First-principles data

| compound | symmetry | system | theory | remark | result |
|---|---|---|---|---|---|
| hexagonal NTa | P-62m | Re_{i} diffusion | DFT (r2SCAN) | not checked against measurements; may not be converged with the cell's size | highest saddle-point energy along the Re diffusion path relative to bulk Re 11.89 eV |
| bare Pt(111) | - | ordered monolayer of the phosphonic acid C6H2F5O3P (R-PO(OH)2 → RPO3H* + ½ H2, R = pentafluorophenyl), 4.28 molecules per nm², 2 per cell | rev-vdW-DF2 | - | ⟨N_bonds⟩ (molecule–surface) 2 per molecule; average distance from the adsorbate's O to the surface Pt atoms it is bonded to 2.18 Å |
| bulk AlAs (F-43m) in which C substitutes for 6.25% of the As (N_C = 1.4×10²¹ cm⁻³) | - | neutral dopants in a periodic supercell, undoped r2SCAN lattice parameters, without SOC | TASK on r2SCAN geometries | the same calculation in HSE06 missed its lab check | calculated dopant-induced band-gap change ΔEg between host-derived band edges -0.097 eV |
| inward hopping of B at the W (100) facet | - | B coverage 1.2 atoms/nm², from the most stable surface site to the most stable subsurface site up to 2.15 Å deep | RPBE + harmonic transition-state theory on rescaled rev-vdW-DF2 geometries and vibrations | not checked against measurements; the saddle leads to a state with a displaced host atom | log10 k (k in s⁻¹) at 200 °C -12.5; log10 k (k in s⁻¹) at 300 °C -8.0; log10 k (k in s⁻¹) at 400 °C -4.8 |
| amorphous In-Ga-Zn oxide (In:Ga:Zn = 1:1:2) | - | O atom (bonded to 1 In and 3 Zn; 2.62 Å from the defect) at an O vacancy holding one H (charge -1; as H on metal; the missing O was bonded to 2 In and 2 Zn; nearest metals Zn at 1.7 Å, Zn at 2.0 Å, In at 2.1 Å, In at 2.1 Å and In at 3.1 Å) | LAK on r2SCAN geometries | such values missed their lab check; a learned potential made the glass; it may ionize in a larger cell; metals trap two of the electrons, and in HSE06 such forms are almost never as stable as charge +1 | C_Q(¹⁷O) 1.24 MHz |
| 5-atom Mn cluster on the bare ZrN(100) surface | - | most stable configuration found, no reaction with the surface | DFT (PBEsol) | the same calculation in r2SCAN+rVV10 missed its lab check | binding energy per atom relative to isolated adatoms (positive = bound) 1.00 eV; energy to remove one atom from the cluster as an isolated adatom 1.73 eV; Eb = (E_slab + n E_atom − E_cluster/slab)/n 3.30 eV; ΔE of fission into supported clusters of size 3 and 2 2.21 eV |
| isolated Al adatom at a close-packed step edge of Nb(110) | - | - | transition-state theory on r2SCAN+rVV10 with PBEsol's prefactor | this method missed its lab check on barriers; the slab's magnetism may be an artefact | hopping rate per path along the step edge, at its foot, at 25 °C 450000 s⁻¹; hopping rate per path along the step edge, at its foot, at 100 °C 1.1e+07 s⁻¹; hopping rate per path along the step edge, at its foot, at 250 °C 4.6e+08 s⁻¹; hopping rate per path along the step edge, at its foot, at 400 °C 3.5e+09 s⁻¹ |
| single Ni atom adsorbed on monolayer MoTe2 | - | - | r2SCAN+rVV10 | this method missed its lab check on barriers; the adatom is metastable, as it's lower once it enters or rearranges the surface; it may sink or react before it hops | lowest hopping diffusion barrier 1.091 eV |
| reaction H2* → 2 H* on Ru(10-15) precovered with 1.8 chd per nm² | - | 1.69 nm² cell, chd: 1,3-cyclohexadiene | rev-vdW-DF2 | this method missed its lab check on clean surfaces' barriers; the clean surface's cell may differ in width | ΔETS relative to the clean surface (gas-phase reference for both) -0.04 eV |
| cubic AsGa | - | vacancy–silicon defect pair (V_{As}–Si_{As}), ground-state structure at each charge state q | DD-r2SCAN | - | lowest principal value of the force dipole tensor at defect charge q = +2, Fermi level at the top of the valence band (positive when it dilates the crystal) 8.5 eV; median eigenvalue of Pij for q = +2 and EF = Ev (positive = lattice expansion) 9.9 eV; highest elastic dipole principal value for the defect with charge +2, Fermi level at the top of the valence band (expansion positive) 10.4 eV |
| Mo | Im-3m | Cu-C pair (Cu on Mo's site and interstitial C), 108-site supercell, 1.89 Å apart, sharing 4 host neighbours, C beside 5 Mo | DFT (r2SCAN) | - | relaxation volume change ΔV_rel on pairing -2.3 Å³; maximum host-atom displacement 0.34 Å; Bader charge on Cu -0.24 e; minimum Cu-Mo distance 2.59 Å; Cu off-site displacement 0.41 Å; Bader charge on C -1.39 e |
| ScN | Fm-3m | cleavage on the (110) plane, cut between atomic planes 1.59 Å apart, with Sc and N outermost on both sides | DFT (r2SCAN) | - | areal density of broken bonds 28.0 per nm²; elastic stiffness C′_33 (x′_3 along the plane normal) 444 GPa |
| corundum (Al2O3) | - | ruthenium-on-aluminum substitution (Ru_{Al}), charge -2, spin 1/2, about C1 symmetry, nucleus: Al with 6 O at 1.75 to 2.02 Å, 3.53 Å from the atom with the most spin | hybrid DFT (HSE06) | this charge is never the stable one | quadrupole coupling constant CQ(²⁷Al) -8.84 MHz; quadrupole asymmetry parameter 0.34; spin density integrated over the atom's Voronoi cell 0.002 electrons; p-orbital spin population in the atom's PAW sphere 0.001 electrons |
| diffusion of Cl along the fcc Cu Σ5 (210)[001] symmetric tilt GB | - | - | DFT (PBEsol) | the same calculation in r2SCAN missed its lab check; may depend on the cell's width | change in diffusion activation energy from bulk to boundary (direction of lowest activation energy) -0.70 eV; activation energy in the easiest direction minus the bulk value, plus the segregation energy -1.85 eV |
| hydroxylated wurtzite ZnO(10-10) bearing terminal OH, bridging OH and H2O at 3.0, 3.0 and 3.0 per nm² respectively | - | Cl atom (in ClH2Si; bonded to Si) of the adsorbed product of the step O-H* + SiH2Cl2 → O-SiH2Cl* + HCl, θ = 0.75 nm⁻² | HSE06 ΔSCF on r2SCAN+rVV10 geometries | not checked against measurements; the product may have lower forms | ΔBE(Cl 2p3/2) vs. Cl bonded to Si in SiH2Cl2(g) -1.89 eV |
| LaF3(0001) | - | ligand transfer F* + B(OCH3)3 → OCH3* + BF(OCH3)2, which hands OCH3 to a top La atom (originally bonded to 9 F), 1.33 nm² cell | ωB97M-V//r2SCAN+rVV10 | r2SCAN+rVV10 missed its lab check on barriers; a higher saddle may lie on the way; a lower path may exist; other bonds change too; the saddle covers only a later part of the step | maximum energy climb along the path through desorption, from any state to a later one 1.70 eV |
| surface reaction SiFN(CH3)2_ads → N(CH3)2_ads + SiF_ads at the Co/Si-terminated (110) surface of CoSi2 | - | - | harmonic transition-state theory on rev-vdW-DF2 | this method missed its lab check on barriers; the surface itself rearranges | log10(kf/s⁻¹) at 200 °C 8.9; log10(kf/s⁻¹) at 300 °C 9.8; log10(kf/s⁻¹) at 400 °C 10.4 |
| C2H4* dissociation to CH2CH* + H* on the HfN(100) surface exposing both Hf and N | - | - | RPBE//rev-vdW-DF2 | not checked against measurements | reaction energy for separately adsorbed reactants and products 0.34 eV |
| (101) facet of SiO2 in the α-cristobalite phase capped with 4.9 Cl per nm² | - | C atom (in CH3; bonded to 3 H, and to Si of the surface) of reacted AlMe2Cl (split into CH3AlCl2 (with Cl from the slab, on Cl) and CH3 (on Si)), θ = 0.61 nm⁻² | r2SCAN+rVV10 | other products may be lower | C–H bond length 1.09 Å; carbon–silicon bond distance to the surface 1.83 Å; Δz above the uppermost heavy atom of the adsorbate-free surface -0.6 Å |
| 4H-CSi | - | magnesium–germanium defect pair (Mg_{Si}–Ge_{Si}), on a hexagonal Si lattice site and a quasi-cubic Si lattice site, respectively, total spin moment 2 μB in the 0 charge state and 1 μB in the -1 charge state | HISS | the pair isn't bound at some charges; such values missed their lab check | spectral width of the emission at T = 0 K (e⁻ capture, initial q = 0) 0.44 eV; emission linewidth at 0 K for hole capture by the -1 charge state 0.39 eV |
| tetragonal HfO4Si | I41/amd | fluorine–fluorine defect pair (F_{O}–F_{O}), charge +1, spin 1/2, about C2 symmetry, nucleus: O with 1 Si at 1.63 Å and 2 Hf at 2.13 to 2.24 Å, 3.41 Å from the atom with the most spin, mean of 2 alike | r2SCAN on HSE06 geometries | this charge is never the stable one; in a test radical the isotropic part was over 25% off the all-electron value | isotropic hyperfine interaction with the oxygen-17 nucleus -13.9 MHz; ¹⁷O anisotropic hfi parameter (A∥ − a)/2 -2.73 MHz |
| near-interface N_O plus H in an a-Al2O3/a-InGaZnO4 stack | - | distance from interface 1 into the amorphous InGaZnO4: 0.2 Å | DFT (r2SCAN) | one site in one model; includes a wider rearrangement of the stack; the passivant doesn't stay bonded at the defect; not checked against measurements | energy gain on capture of a free H atom (positive if bound) without change of the charge state +3 3.54 eV |
| SiO2 on the polar faces of 4H-SiC (model 3) | - | interstitial H (charge +1; 4.5 Å into the 4H-SiC from the interface at the Si face (0001) of 4H-SiC; nearest its centre are H at 0.0 Å, C at 1.1 Å and Si at 1.8 Å) in a stack | PBEsol on HSE06 geometries | atoms' shifts narrowly missed their lab check; one small model of the interface | initial-state Si 2p binding energy shift due to the defect, for a single atom 2.5 Å from the defect centre 0.48 eV; initial-state C 1s binding energy shift due to the defect, for a single atom 2.5 Å from the defect centre 0.47 eV; initial-state C 1s binding energy shift due to the defect, for a single atom 2.6 Å from the defect centre 0.55 eV; initial-state Si 2p binding energy shift due to the defect, for a single atom 2.8 Å from the defect centre 0.43 eV; initial-state Si 2p binding energy shift due to the defect, for a single atom 2.9 Å from the defect centre 0.42 eV; initial-state Si 2p binding energy shift due to the defect, for a single atom 3.0 Å from the defect centre 0.96 eV |
| one F atom replacing one O atom in amorphous In-Ga-Zn oxide (In:Ga:Zn atomic ratio 3:2:1) | - | parent site O, CN = 4: Ga (1.97 Å), In (2.12, 2.19, 2.22 Å) | DFT (r2SCAN) | a learned potential made the glass; not checked against measurements; one site in one model | Fermi level, counted upwards from the conduction band minimum, at which the ion takes two electrons and parts into a neutral O vacancy and a distant ion (charge +1) 0.93 eV |
| monoclinic (P21/c) HfO2 with Al on 9.38% of the cation sites and V on 9.38% of the cation sites | - | stress-free, one quasi-random Hf26Al3V3O64 cell | DFT (PBEsol) | not checked against measurements | shortest pseudocubic lattice parameter 5.056 Å; intermediate axis length of the pseudocubic unit cell 5.061 Å; maximum pseudocubic lattice parameter 5.307 Å |
| the reaction CH3CCCCH2* → CH3CC* + CH2C* on Al/Rh-terminated RhAl(110) precovered with 15.8 Al per nm² | - | 1.01 nm² cell | RPBE//rev-vdW-DF2 | the surface itself rearranges; only an estimate, as no saddle converged | reaction barrier measured from the adsorbed reactant 1.79 eV; reverse Ea relative to isolated adsorbed products 1.11 eV |
| vitreous ZrO2 | - | reaction Zr-O + CH3OH → Zr-OCH3 + H-O of one molecule with one Zr-O bond, for one representative 2.05 Å Zr–O bond, attacked Zr coordinated by 6 O, leaving O by 3 Zr, at 99° and 125° to the breaking bond | r2SCAN+rVV10 | a learned potential made the glass; other bonds change too; the molecule splits at another bond first | ZPE(products) − ZPE(free reactant molecule) − ZPE(empty glass) 0.14 eV |
| interstitial-type O defect near the boundary of non-crystalline Al2O3 on non-crystalline In3GaZn2O8 | - | 2.7 Å into the amorphous In3GaZn2O8 from interface 1, bonded to 1 In + 1 O + 1 Zn at charge +1, bonded to 2 Ga + 1 In at charge -2 | hybrid DFT (HSE06) | one site in one model; a metastable level; the glass itself may hold the carrier; not converged with the cell's size; this method missed its lab check; includes rebonding | vertical trap level ET − EV(a-In3GaZn2O8) for charge -1 → -2 2.88 eV; energy gained by relaxing the defect in charge state -2 from the geometry of charge state -1 1.93 eV; ΔQ between the relaxed geometries of charge states -1 and -2 14.7 amu^½ Å |
| antiferrodistortive O3SrTi | - | osmium-on-titanium substitution (Os_{Ti}), overall spin moment 1 μB when the defect charge is +3, 2 μB when it is +2 | DD-r2SCAN | the carrier changes its orbital on the way; depends on the cell's size; may include a distortion of the host itself; from an extrapolated curve; such barriers missed their lab check, and real ones can be far lower | classical electron capture barrier at charge +3 from the configuration coordinate diagram 0.91 eV; classical activation energy for hole capture at charge +2, from the CC diagram 0.04 eV |
| β-Ga2O3 | C2/m | zinc–tin defect pair (Zn_{Ga}–Sn_{Ga}), ground-state structure at each charge state q | HSEsol | the pair may not be bound; not checked against measurements | relaxation volume of the defect with charge +2, electron chemical potential at the VBM 11.6 Å³; relaxation volume (charge state +2, electron reservoir at the CBM) 25.8 Å³ |
| β-Si3N4(0001) with 6.0 NH2/nm² and 6.0 NH/nm² | - | band of the Si-N stretch of NH2 bonded to Hf and Si (one mode per cell) at the reacting site after the step N-Hf(NH2)(NEtMe)2* + NH3 → N-Hf(NH2)2(NEtMe)* + HNEtMe (earlier: Hf(NEtMe)4 binds at N-H and loses NEtMe as HNEtMe, then NH3 replaces the grafted group's NEtMe with NH2, releasing HNEtMe), cell area 1.5 nm² | DFT (PBEsol) | not checked against measurements; the product may have lower forms; rough, from few k-points | infrared band strength per cell, summed over the two in-plane axes 2.2 km/mol |
| unfunctionalized RuAl(110) | - | ordered monolayer of the thiol C2H6S (R-SH → RS* + ½ H2, R = ethyl), Γ = 3.99 molecules nm⁻², 1/cell | rev-vdW-DF2 | this kind of calculation missed its lab check; r2SCAN+rVV10's magnetism here may be an artefact; such changes were mostly too negative | Φ_coated − Φ_uncoated -1.26 eV |